Formula	Symmetry	Case	Functional	Remark	Result
BaSr<sub>3</sub>O<sub>4</sub>	Pm-3m	at 6 GPa	r2SCAN	-	theoretical band-gap energy 2.72 eV
BaZnAsF	P4/nmm	-	PBEsol	without LO-TO splitting	top zone-centre optical mode 272 cm⁻¹
Al<sub>6</sub>PSb<sub>5</sub>	P3m1	-	r2SCAN	-	cell volume per atom 27.9 Å³/atom
Mn2CoGe	F-43m	-3% biaxial strain in the (001) plane	PET-OMat-S (machine-learned potential)	-	cell volume per atom 11.6 Å³/atom
In2Se	P-3m1	-1% biaxial strain in the (11-20) plane	TM	-	DOS near E<sub>F</sub> (about ±0.2 eV) 0.328 states/eV per atom; mean Fermi velocity ⟨v<sub>F</sub>⟩ 9.534 10⁵ m/s
TaRu<sub>2</sub>	P-6m2	-	PBEsol	-	compression modulus 278 GPa
NbIrSn	F-43m	-	PET-OMAD-S (machine-learned potential)	-	Voigt–Reuss–Hill shear modulus 60.62 GPa; VRH Young's modulus 163.5 GPa; second-order elastic constant C<sub>11</sub> 255.4 GPa; second-order elastic constant C<sub>12</sub> 141.6 GPa; second-order elastic constant C<sub>44</sub> 63.22 GPa; Poisson's ratio (Voigt–Reuss–Hill average) 0.348
RhCu<sub>2</sub>Ga	P4/mmm	-	PET-MAD-S 1.6 (machine-learned potential)	-	wavenumber of the lowest-lying optical phonon at the Brillouin zone centre (negative if imaginary) 137.3 cm⁻¹